DFT results

MoN in Pnma, iridium interstitial; RPBE on r²SCAN geometries (remark: not checked against measurements; the perfect host can distort, which makes this less sure); dissolution energy of Ir, referenced to bulk Ir: 7.71 eV
RhSi in Pnma, cadmium incorporated on the silicon sublattice, rich limits set by the pure elements or spontaneous vacancies, ignoring other compounds; RPBE on r²SCAN geometries (remark: not checked against measurements); solution energy of Cd under Rh-rich conditions, relative to bulk Cd: 1.07 eV; solution energy of Cd under Si-rich conditions, relative to bulk Cd: 2.65 eV
TiSi₂O₆ (amorphous), one He atom, at one cell's lowest site, centred 3.04 Å from the nearest atom of the undisturbed glass, closest contact He to O 3.03 Å; r²SCAN+rVV10 (remark: not checked against measurements; a learned potential made the glass); energy of solution from the gas phase (negative if energetically favourable): -0.04 eV; solution-energy zero-point correction ΔE_ZPE: 0.02 eV
tungsten interstitial in hydrogenated silicon nitride glass (SiN:H), 20 at.% hydrogen, charge +1, Fermi level at mid-gap, mean over cells' lowest sites; r²SCAN+rVV10 on r²SCAN geometries (remark: not checked against measurements; the glass is a bond-switching model); heat of solution relative to bulk W: 2.83 eV; incorporation energy relative to an isolated W atom: -5.52 eV